compound, symmetry, system, functional, remark, result
Pt2Al, Pnma, -, PBEsol, -, cell volume per atom 14.4 Å3/atom
hexagonal HfPdNiAl, No. 186, "point defect Va_{Ni}[0], 32-atom cell, from the pure elements", r2SCAN, -, formation energy 2.10 eV
PdSnSe4, -, sheet, EV93, -, ionization potential (IP) 5.30 eV
monoclinic ordered K1.5Na0.5CuAs, No. 6, "point defect Va_{As}[0] (9-fold site), 32-atom cell", SCAN0, doubtful, calculated widest DOS gap near the Fermi level E_F 1.403 eV
hexagonal Zr6GaSb2, No. 189, -, PET-MAD-S 1.6 (machine-learned potential), -, isotropic shear modulus μ (Hill approximation) 47.31 GPa; E_VRH 123.3 GPa; elastic constant C11 169.2 GPa; elastic constant C12 75.20 GPa; elastic constant C13 79.76 GPa; elastic constant C33 136.0 GPa
cubic magnesium nitride, -, "point defect Cr_{Mg}, 1 in 24", PBEsol, -, energy of substitution 2.23 eV
Hg3Zn4Te7, P1, "Al substituting for Hg (site 1 of 3), 1 in 6", r2SCAN, doubtful, energy of substitution 0.12 eV
orthorhombic dinickel boride, No. 62, "(010)-oriented surface, 9.6 Å film", r2SCAN, -, surface energy σ 2.49 J m⁻²
trigonal Hf2Zr2NbS10, No. 156, "point defect Va_{Zr}[0] (site 1 of 2), 45-atom cell, from the pure elements", HSE06+D3(BJ), doubtful: it includes the strain energy of another functional's geometry, formation energy 8.02 eV
orthorhombic PtAg4Cu3, No. 47, -, AM05, doubtful: it includes the strain energy of another functional's geometry, heat of formation 0.07 eV atom⁻¹
orthorhombic Ir4CuNi3, No. 42, -, r2SCAN, -, calculated density 16.44 g/cc; mean nearest-neighbour distance 2.568 Å; lattice parameter a 5.335 Å; b 8.605 Å; c 8.876 Å; mean bond length at the Ni site for 12-fold coordination 2.618 Å
tetragonal AuAg4, No. 139, -, MACE-MPA-0 (machine-learned potential), -, heat of formation -0.02 eV atom⁻¹
orthorhombic GaAlNP, No. 26, "(110)-oriented surface, 9.1 Å film", r2SCAN+D3(BJ)-ATM, -, E_vac − E_CBM 3.66 eV
rhombohedral KScIn2Br6, No. 146, "point defect Va_{Br}[0] (site 1 of 2), 30-atom cell", PBEsol, -, calculated widest DOS gap near the Fermi level E_F 1.823 eV; calculated HOMO-LUMO energy gap ΔE_HL 0.000 eV
trigonal ordered In0.5Ga0.5P, No. 156, "(11-20)-oriented surface, 8.0 Å film", vdW-DF-cx, -, E_vac − E_CBM 3.62 eV
trigonal BaIrSbO6, No. 149, "(11-20)-oriented surface, 5.3 Å film", r2SCAN, -, ionization potential (IP) 5.59 eV